Relaxed structures from a DFT study of these cases:
- the reaction Zr* + F* + HI(g) → ZrI* + HF(g) at a top Zr atom (originally bonded to 6 F) on amorphous ZrF4
- the reaction ZrI* + 3 F* → Zr vacancy + ZrF3I(g) at a top Zr atom (originally bonded to 6 F) on amorphous ZrF4
- the reaction Zr* + 4 F* → Zr vacancy + ZrF4(g) at a top Zr atom (originally bonded to 6 F) on amorphous ZrF4
- the reaction Zr* + 4 F* + HI(g) → Zr vacancy + ZrF3I(g) + HF(g) at a top Zr atom (originally bonded to 6 F) on amorphous ZrF4
- the reaction Zr* + F* + SiI4(g) → ZrI* + SiFI3(g) at a top Zr atom (originally bonded to 6 F) on amorphous ZrF4
- the reaction Zr* + 4 F* + SiI4(g) → Zr vacancy + ZrF3I(g) + SiFI3(g) at a top Zr atom (originally bonded to 6 F) on amorphous ZrF4
- a top Zr atom (originally bonded to 6 F) carrying 1 I (the surface has 1 F fewer) on amorphous ZrF4

They can include metastable forms and reference structures, such as a clean host or a free molecule. Learned potentials proposed many of the starting structures, and made any amorphous part.

A slab (F83IZr21), relaxed in r2SCAN+rVV10 with the first 29 atoms held:
105
Lattice="11.8 0 0 0 11.8 0 0 0 32.5" pbc="T T F"
F 5.17 3.667 6
F 0.532 4.225 6.299
F 5.885 0.834 6.603
F 3.021 1.759 6.646
F 0.841 9.251 6.901
F 9.832 0.775 7.142
Zr 4.769 2.257 7.186
F 8.232 7.753 7.41
F 10.081 3.403 7.685
F 5.358 6.38 7.696
F 0.776 6.566 7.722
Zr 11.765 4.638 8.037
F 10.121 5.927 7.964
F 6.467 2.883 8.49
F 3.026 7.664 8.563
Zr 1.106 8.451 8.568
F 0.235 2.608 8.72
F 3.941 3.478 8.74
F 10.767 8.273 8.673
F 2.725 10.107 8.707
Zr 10.246 1.605 8.767
F 4.37 0.72 8.857
F 1.751 4.505 8.991
F 11.655 0.06 9.06
Zr 8.93 7.241 9.077
F 4.989 9.115 9.229
Zr 4.928 7.051 9.395
F 8.822 0.213 9.552
F 8.221 5.291 9.582
F 6.933 7.457 9.733
F 8.897 2.819 9.782
F 8.557 9.286 9.777
Zr 4.128 10.893 9.966
F 11.125 4.882 10.105
F 5.766 5.198 10.096
F 3.421 5.912 10.124
F 0.644 9.707 10.079
F 6.31 10.947 10.056
F 0.778 7.112 10.242
Zr 7.021 3.526 10.33
Zr 3.121 3.915 10.603
F 2.256 11.65 10.563
F 2.15 2.297 10.702
F 10.878 1.413 10.859
F 5.013 3.03 10.913
F 9.985 7.079 10.891
F 7.042 1.679 11.024
Zr 8.117 10.826 11.079
Zr 0.3 11.562 11.115
F 10.279 10.605 11.166
F 3.548 9.509 11.376
F 1.429 4.783 11.467
F 4.971 7.465 11.496
F 4.486 0.239 11.633
Zr 11.638 6.085 11.777
F 7.716 4.132 12.111
F 2.428 7.267 12.261
F 8.29 9.235 12.346
F 8.883 0.396 12.369
F 3.882 4.658 12.396
F 0.76 10.164 12.507
F 6.589 11.038 12.517
F 10.056 5.116 12.619
F 0.824 0.947 12.66
F 11.627 7.842 12.809
F 8.039 6.698 13.051
Zr 3.89 8.21 13.124
F 2.277 3.117 13.524
F 0.549 5.489 13.591
F 4.382 10.183 13.633
Zr 5.236 0.353 13.714
F 4.998 2.431 13.691
F 5.983 8.311 13.654
F 3.197 0.653 13.921
F 9.085 2.741 13.9
F 6.173 4.766 13.932
F 10.559 10.891 13.952
Zr 8.28 4.799 14.109
F 7.134 1.11 14.165
F 4.136 6.528 14.183
F 2.246 8.814 14.282
Zr 7.924 8.396 14.377
Zr 9.195 0.683 14.479
Zr 4.069 4.196 14.496
Zr 0.172 9.375 14.464
F 9.956 8.479 14.559
F 8.203 10.564 14.552
F 11.138 1.381 14.675
F 1.185 11.189 14.748
Zr 1.498 1.537 14.76
F 10.222 5.113 15.152
F 8.12 6.539 15.348
F 0.413 7.371 15.345
F 0.544 3.369 15.442
F 2.379 5.198 15.374
F 5.248 11.729 15.533
F 3.24 2.648 15.6
F 7.843 3.962 15.734
Zr 0.361 5.363 15.692
F 7.103 8.773 16.024
F 4.88 4.602 16.133
F 8.969 0.77 16.326
F 11.589 9.695 16.273
F 1.445 1.137 16.589
I 0.168 5.564 18.368

A slab (F83IZr21), relaxed in r2SCAN+rVV10 with the first 29 atoms held:
105
Lattice="11.8 0 0 0 11.8 0 0 0 32.5" pbc="T T F"
F 5.17 3.667 6
F 0.532 4.225 6.299
F 5.885 0.834 6.603
F 3.021 1.759 6.646
F 0.841 9.251 6.901
F 9.832 0.775 7.142
Zr 4.769 2.257 7.186
F 8.232 7.753 7.41
F 10.081 3.403 7.685
F 5.358 6.38 7.696
F 0.776 6.566 7.722
Zr 11.765 4.638 8.037
F 10.121 5.927 7.964
F 6.467 2.883 8.49
F 3.026 7.664 8.563
Zr 1.106 8.451 8.568
F 0.235 2.608 8.72
F 3.941 3.478 8.74
F 10.767 8.273 8.673
F 2.725 10.107 8.707
Zr 10.246 1.605 8.767
F 4.37 0.72 8.857
F 1.751 4.505 8.991
F 11.655 0.06 9.06
Zr 8.93 7.241 9.077
F 4.989 9.115 9.229
Zr 4.928 7.051 9.395
F 8.822 0.213 9.552
F 8.221 5.291 9.582
F 6.929 7.453 9.743
F 8.906 2.828 9.791
F 8.545 9.291 9.771
Zr 4.119 10.898 9.964
F 6.292 10.958 10.047
F 11.189 4.9 10.094
F 5.762 5.201 10.102
F 3.41 5.921 10.114
F 0.644 9.697 10.099
F 0.812 7.113 10.245
Zr 7.031 3.531 10.342
Zr 3.124 3.918 10.564
F 2.227 11.66 10.555
F 2.174 2.3 10.809
F 10.867 1.4 10.853
F 5.018 3.024 10.88
F 10.008 7.056 10.872
F 7.051 1.681 11.019
Zr 8.095 10.834 11.08
Zr 0.273 11.539 11.111
F 10.269 10.584 11.162
F 3.507 9.52 11.376
F 1.454 4.747 11.514
F 4.918 7.476 11.492
F 4.455 0.249 11.618
Zr 11.688 6.1 11.815
F 7.661 4.135 12.166
F 3.899 4.671 12.326
F 2.403 7.267 12.283
F 8.225 9.234 12.325
F 8.87 0.384 12.371
F 10.123 5.02 12.515
F 6.557 11.069 12.506
F 0.781 10.221 12.558
F 0.744 0.999 12.662
F 11.593 7.9 12.763
F 8.13 6.7 13.04
Zr 3.85 8.262 13.123
F 5.055 2.469 13.572
F 0.614 5.598 13.641
F 5.945 8.298 13.604
F 4.364 10.204 13.627
Zr 5.217 0.41 13.697
F 2.644 3.018 13.843
F 3.171 0.657 13.916
F 9.186 2.707 13.892
F 10.539 10.922 13.908
F 6.163 4.935 14.033
F 7.13 1.144 14.143
Zr 8.44 4.847 14.106
F 4.137 6.559 14.211
F 2.211 8.829 14.296
Zr 4.22 4.341 14.395
Zr 7.867 8.406 14.373
Zr 9.154 0.676 14.509
F 9.883 8.528 14.507
Zr 0.103 9.361 14.489
F 8.162 10.567 14.531
Zr 1.383 1.509 14.686
F 11.11 1.277 14.946
F 1.15 11.231 14.86
F 0.552 3.389 15.033
F 10.22 5.365 14.973
F 8.008 6.567 15.346
F 0.223 7.444 15.31
F 2.547 5.014 15.354
F 5.235 11.787 15.513
F 7.879 3.953 15.657
Zr 0.459 5.388 15.832
F 4.719 3.526 16.003
F 6.996 8.812 15.987
F 8.823 0.725 16.337
F 11.425 9.791 16.251
F 2.16 1.563 16.382
F 1.42 6.275 17.19
I 10.91 4.101 17.87

A slab (F83IZr21), relaxed in r2SCAN+rVV10 with the first 29 atoms held:
105
Lattice="11.8 0 0 0 11.8 0 0 0 32.5" pbc="T T F"
F 5.17 3.667 6
F 0.532 4.225 6.299
F 5.885 0.834 6.603
F 3.021 1.759 6.646
F 0.841 9.251 6.901
F 9.832 0.775 7.142
Zr 4.769 2.257 7.186
F 8.232 7.753 7.41
F 10.081 3.403 7.685
F 5.358 6.38 7.696
F 0.776 6.566 7.722
Zr 11.765 4.638 8.037
F 10.121 5.927 7.964
F 6.467 2.883 8.49
F 3.026 7.664 8.563
Zr 1.106 8.451 8.568
F 0.235 2.608 8.72
F 3.941 3.478 8.74
F 10.767 8.273 8.673
F 2.725 10.107 8.707
Zr 10.246 1.605 8.767
F 4.37 0.72 8.857
F 1.751 4.505 8.991
F 11.655 0.06 9.06
Zr 8.93 7.241 9.077
F 4.989 9.115 9.229
Zr 4.928 7.051 9.395
F 8.822 0.213 9.552
F 8.221 5.291 9.582
F 6.932 7.448 9.728
F 8.903 2.829 9.789
F 8.546 9.283 9.768
Zr 4.127 10.9 9.962
F 6.298 10.95 10.043
F 11.161 4.884 10.091
F 5.758 5.197 10.1
F 3.411 5.934 10.139
F 0.653 9.7 10.095
Zr 7.027 3.526 10.335
F 0.815 7.108 10.257
Zr 3.123 3.929 10.571
F 2.233 11.673 10.556
F 10.871 1.409 10.847
F 2.174 2.319 10.871
F 5.012 3.033 10.898
F 9.997 7.072 10.88
F 7.045 1.677 11.012
F 10.286 10.584 11.145
Zr 8.102 10.822 11.086
Zr 0.279 11.546 11.116
F 3.535 9.535 11.384
F 1.442 4.767 11.507
F 4.979 7.497 11.481
F 4.475 0.274 11.601
Zr 11.646 6.079 11.799
F 7.639 4.08 12.177
F 8.302 9.23 12.332
F 8.896 0.352 12.386
F 3.854 4.655 12.36
F 2.509 7.258 12.352
F 10.047 5.038 12.51
F 0.811 10.221 12.544
F 6.58 11.084 12.497
F 0.684 0.997 12.698
F 11.663 7.88 12.752
F 8.086 6.655 13.032
Zr 3.948 8.308 13.124
F 0.473 5.527 13.622
F 6.05 8.405 13.565
F 4.418 10.269 13.622
Zr 5.209 0.463 13.688
F 5.038 2.522 13.68
F 3.135 0.719 13.841
F 9.203 2.603 13.873
F 10.566 10.839 13.928
F 6.165 4.922 14.034
F 2.625 3.095 14.062
Zr 8.402 4.738 14.107
F 7.137 1.091 14.157
F 4.335 6.649 14.234
F 2.335 8.928 14.269
Zr 4.186 4.458 14.45
Zr 7.963 8.326 14.367
Zr 9.17 0.594 14.525
F 9.995 8.406 14.526
Zr 0.205 9.32 14.481
F 8.199 10.479 14.564
Zr 1.367 1.496 14.725
F 1.183 11.205 14.853
F 11.103 1.169 15.039
F 10.22 4.932 15.032
F 0.413 3.319 15.06
F 2.503 5.382 15.173
F 8.152 6.443 15.326
F 0.623 7.406 15.27
F 5.141 0.092 15.515
F 7.789 3.791 15.609
Zr 0.382 5.346 15.813
F 7.073 8.639 15.989
F 4.618 3.786 16.135
F 8.784 0.687 16.344
F 11.529 9.688 16.253
F 2.113 1.468 16.429
F 1.313 4.444 17.181
I 10.672 6.474 17.84

A slab (F83IZr21), relaxed in r2SCAN+rVV10 with the first 29 atoms held:
105
Lattice="11.8 0 0 0 11.8 0 0 0 32.5" pbc="T T F"
F 5.17 3.667 6
F 0.532 4.225 6.299
F 5.885 0.834 6.603
F 3.021 1.759 6.646
F 0.841 9.251 6.901
F 9.832 0.775 7.142
Zr 4.769 2.257 7.186
F 8.232 7.753 7.41
F 10.081 3.403 7.685
F 5.358 6.38 7.696
F 0.776 6.566 7.722
Zr 11.765 4.638 8.037
F 10.121 5.927 7.964
F 6.467 2.883 8.49
F 3.026 7.664 8.563
Zr 1.106 8.451 8.568
F 0.235 2.608 8.72
F 3.941 3.478 8.74
F 10.767 8.273 8.673
F 2.725 10.107 8.707
Zr 10.246 1.605 8.767
F 4.37 0.72 8.857
F 1.751 4.505 8.991
F 11.655 0.06 9.06
Zr 8.93 7.241 9.077
F 4.989 9.115 9.229
Zr 4.928 7.051 9.395
F 8.822 0.213 9.552
F 8.221 5.291 9.582
F 6.932 7.462 9.715
F 8.894 2.823 9.782
F 8.554 9.286 9.758
Zr 4.125 10.9 9.959
F 6.302 10.953 10.035
F 11.115 4.894 10.084
F 5.794 5.223 10.1
F 0.646 9.688 10.088
F 3.449 5.902 10.197
F 0.822 7.098 10.226
Zr 7.029 3.539 10.324
Zr 3.084 3.898 10.596
F 2.245 11.636 10.583
F 10.863 1.402 10.85
F 2.133 2.279 10.797
F 5.006 3.109 10.942
F 9.973 7.074 10.887
F 7.014 1.696 11.019
Zr 8.102 10.819 11.078
Zr 0.28 11.539 11.147
F 10.271 10.581 11.166
F 1.394 4.768 11.445
F 3.576 9.532 11.394
F 5.01 7.495 11.488
F 4.494 0.295 11.586
Zr 11.649 6.112 11.748
F 7.747 4.082 12.129
F 2.509 7.289 12.284
F 8.264 9.206 12.307
F 8.87 0.35 12.392
F 0.794 10.144 12.53
F 6.562 11.06 12.496
F 3.599 4.388 12.559
F 10.091 5.093 12.6
F 0.677 0.891 12.731
F 11.634 7.891 12.694
F 8.02 6.648 13.017
Zr 3.945 8.288 13.121
F 0.59 5.651 13.555
F 6.014 8.402 13.633
F 4.368 10.28 13.634
Zr 5.201 0.453 13.67
F 3.126 0.855 13.722
F 5.166 2.544 13.711
F 9.176 2.607 13.853
F 0.939 3.249 13.947
F 6.282 4.895 13.941
F 10.58 10.884 13.962
Zr 8.456 4.721 14.075
F 4.305 6.542 14.136
F 7.141 1.018 14.201
Zr 7.983 8.316 14.336
F 2.347 8.811 14.321
Zr 9.213 0.589 14.52
F 9.997 8.451 14.465
Zr 0.224 9.272 14.494
Zr 4.367 4.386 14.581
F 8.205 10.445 14.557
F 1.212 11.138 14.782
Zr 1.435 1.473 14.869
F 11.13 1.293 15.031
F 3.159 2.857 15.144
F 10.364 4.74 15.073
F 0.458 7.339 15.241
F 2.547 5.255 15.276
F 8.439 6.429 15.279
F 5.033 0.147 15.503
F 7.851 3.834 15.62
Zr 0.529 5.027 15.555
F 7.145 8.516 16.003
F 8.831 0.641 16.341
F 0.743 3.193 16.299
F 5.045 4.549 16.311
F 11.521 9.678 16.255
F 2.021 0.977 16.576
I 0.183 5.91 18.098
